First-principles data

With PET-OMat-S (machine-learned potential), we obtain for Cd₂MgS₂Se (P3m1) an enthalpy of formation of -0.87 eV atom⁻¹.
With PBE+D3(BJ), we obtain for Ga₄TeSe₂S (P3m1) an enthalpy of formation of -0.50 eV atom⁻¹.
Calculations on Tl₂ClBr (P4/mmm) with LDA yield an enthalpy of formation of -1.07 eV atom⁻¹.
Calculations on GePb₂C₂ (R3m) with LDA (remark: doubtful: it includes the strain energy of another functional's geometry) yield an enthalpy of formation of 1.12 eV atom⁻¹.
With WC, we obtain for TaNbW₂ (P2/m) (remark: doubtful: it includes the strain energy of another functional's geometry) an enthalpy of formation of -0.06 eV atom⁻¹.
With revPBE, we obtain for HfTi3C4 (C2/m) (remark: doubtful: it includes the strain energy of another functional's geometry) an enthalpy of formation of -0.86 eV atom⁻¹.
With BLYP, we obtain for FeMn2SnO6 (R3) (remark: not the ground state) an enthalpy of formation of -1.54 eV atom⁻¹.
With PBEsol, we obtain for YB₂C₂ (P4/mbm) (remark: doubtful: it includes the strain energy of another functional's geometry) an enthalpy of formation of -0.48 eV atom⁻¹.
Calculations on MgSiAs₂ (Pna2₁) with LDA yield an enthalpy of formation of -0.30 eV atom⁻¹.
With PW91, we obtain for Hf2Ti2VN5 (I4mm) (remark: doubtful: it includes the strain energy of another functional's geometry) an enthalpy of formation of -1.59 eV atom⁻¹.
Calculations on SnSi₃C₄ (P3m1) with PBEsol yield an enthalpy of formation of 0.11 eV atom⁻¹.
Calculations on cinnabar-type CdTe (P3221) with PET-OMat-S (machine-learned potential) yield an enthalpy of formation of -0.36 eV atom⁻¹. Measurements on CdTe (F-43m) find a formation enthalpy of -102 kJ/mol (298 K).